amorphous SiO2 with 4.1 OH per 100 Å² of surface, reaction O-[C3H9Si]* + Ir(acac)3 → O-Ir(acac)2* + [C3H9Si]acac (Ir(acac)3 = tris(acetylacetonato)iridium) at a full inhibitor layer of (dimethylamino)trimethylsilane (bound by SiMe3(NMe2) + H* → SiC3H9* + C2H7N; 2.8 per nm²), less one molecule per cell,, A = 1.45 nm², P = 10 Pa | transition-state theory on ωB97M-V//r²SCAN+rVV10 (remark: not checked against measurements; a higher saddle may lie on the way; one patch of a glass that a learned potential made; the slab has a lower form; with estimated vibrations) | log10 of the rate constant from the adsorbed state in s⁻¹ at 250 °C: -16.4